Calculated properties

## tetragonal CrGeAsO₆ (space group P4₂nm, #102), temperature: 300
r2SCAN+U results
4-phonon to total scattering rate ratio τ_4ph⁻¹/τ_tot⁻¹ for heat-carrying modes (phonon BTE, r2SCAN+U, 300 K): 2.8 %
Λ50 (r2SCAN+U phonon BTE, 300 K): 100.3 nm
enhancement of lattice thermal conductivity by isotopic purification at 300 K (r2SCAN+U): 2.7 %

## NiPdO2 (space group Pmmm), temperature: 300
r2SCAN+U results
4-phonon to total scattering rate ratio τ_4ph⁻¹/τ_tot⁻¹ for heat-carrying modes (phonon BTE, r2SCAN+U, 300 K): 5.0 %
Λ50 (r2SCAN+U phonon BTE, 300 K): 147.3 nm
enhancement of lattice thermal conductivity by isotopic purification at 300 K (r2SCAN+U): 13.9 %

## BiVWO6 (space group Pna21), temperature: 300
r2SCAN+U results
4-phonon to total scattering rate ratio τ_4ph⁻¹/τ_tot⁻¹ for heat-carrying modes (phonon BTE, r2SCAN+U, 300 K): 14.0 %
Λ50 (r2SCAN+U phonon BTE, 300 K): 16.9 nm

## Cu2O(SeO3) (space group P213), temperature: 300
r2SCAN+U results
4-phonon to total scattering rate ratio τ_4ph⁻¹/τ_tot⁻¹ for heat-carrying modes (phonon BTE, r2SCAN+U, 300 K): 34.0 %
Λ50 (r2SCAN+U phonon BTE, 300 K): 5.9 nm

## monoclinic Fe₃Ge₂O₈ (space group C2/m, #12), temperature: 300
r2SCAN+U results
4-phonon to total scattering rate ratio τ_4ph⁻¹/τ_tot⁻¹ for heat-carrying modes (phonon BTE, r2SCAN+U, 300 K): 10.0 %
Λ50 (r2SCAN+U phonon BTE, 300 K): 15.8 nm

## paramelaconite (Cu₄O₃), temperature: 300
r2SCAN+U results
4-phonon to total scattering rate ratio τ_4ph⁻¹/τ_tot⁻¹ for heat-carrying modes (phonon BTE, r2SCAN+U, 300 K): 18.5 %
Λ50 (r2SCAN+U phonon BTE, 300 K): 38.7 nm
enhancement of lattice thermal conductivity by isotopic purification at 300 K (r2SCAN+U): 3.1 %

## NiGaAlO4 (space group P4122)
r2SCAN+U+rVV10 results
4-phonon to total scattering rate ratio τ_4ph⁻¹/τ_tot⁻¹ for heat-carrying modes (phonon BTE, r2SCAN+U, 300 K): 2.0 %
Λ50 (r2SCAN+U phonon BTE, 300 K): 283.4 nm

## rhombohedral PtNiO₃ (space group R3̄, #148), temperature: 300
r2SCAN+U results
4-phonon to total scattering rate ratio τ_4ph⁻¹/τ_tot⁻¹ for heat-carrying modes (phonon BTE, r2SCAN+U, 300 K): 4.4 %
Λ50 (r2SCAN+U phonon BTE, 300 K): 130.5 nm

## tetragonal WFeBa₂O₆ (space group I4/mmm, #139), temperature: 300
r2SCAN+U results
4-phonon to total scattering rate ratio τ_4ph⁻¹/τ_tot⁻¹ for heat-carrying modes (phonon BTE, r2SCAN+U, 300 K): 5.9 %
Λ50 (r2SCAN+U phonon BTE, 300 K): 15.4 nm

## rhombohedral NiHgO₂ (space group R3̄m, #166), temperature: 300
r2SCAN+U results
4-phonon to total scattering rate ratio τ_4ph⁻¹/τ_tot⁻¹ for heat-carrying modes (phonon BTE, r2SCAN+U, 300 K): 9.2 %
Λ50 (r2SCAN+U phonon BTE, 300 K): 60.1 nm

## NiB4O7 (space group Cmcm), temperature: 300
r2SCAN+U results
4-phonon to total scattering rate ratio τ_4ph⁻¹/τ_tot⁻¹ for heat-carrying modes (phonon BTE, r2SCAN+U, 300 K): 2.6 %
Λ50 (r2SCAN+U phonon BTE, 300 K): 175.2 nm

## cubic Mn₂SiO₄ (manganese(II) orthosilicate) (space group Fd3̄m, #227), temperature: 300
r2SCAN+U results
4-phonon to total scattering rate ratio τ_4ph⁻¹/τ_tot⁻¹ for heat-carrying modes (phonon BTE, r2SCAN+U, 300 K): 8.6 %
Λ50 (r2SCAN+U phonon BTE, 300 K): 37.1 nm

## GdCuO2 (space group R-3m), temperature: 300, grain: 50
r2SCAN+U results
4-phonon to total scattering rate ratio τ_4ph⁻¹/τ_tot⁻¹ for heat-carrying modes (phonon BTE, r2SCAN+U, 300 K): 10.9 %
Λ50 (r2SCAN+U phonon BTE, 300 K): 177.4 nm
r2SCAN+U lattice thermal conductivity at 300 K for a grain size of 50 nm, normalized to the bulk value: 33 %

## trigonal NiS₂O₆F₂ (space group P3̄, #147)
r2SCAN+U+rVV10 results
4-phonon to total scattering rate ratio τ_4ph⁻¹/τ_tot⁻¹ for heat-carrying modes (phonon BTE, r2SCAN+U, 300 K): 22.5 %
Λ50 (r2SCAN+U phonon BTE, 300 K): 14.3 nm

## rhombohedral VMg₄O₅ (space group R3̄m, #166), temperature: 300
r2SCAN+U results
4-phonon to total scattering rate ratio τ_4ph⁻¹/τ_tot⁻¹ for heat-carrying modes (phonon BTE, r2SCAN+U, 300 K): 11.2 %
Λ50 (r2SCAN+U phonon BTE, 300 K): 22.5 nm
enhancement of lattice thermal conductivity by isotopic purification at 300 K (r2SCAN+U): 9.4 %

## cubic MoCu₃O₆ (space group Pa3̄, #205), temperature: 300
r2SCAN+U results
4-phonon to total scattering rate ratio τ_4ph⁻¹/τ_tot⁻¹ for heat-carrying modes (phonon BTE, r2SCAN+U, 300 K): 22.0 %
Λ50 (r2SCAN+U phonon BTE, 300 K): 50.4 nm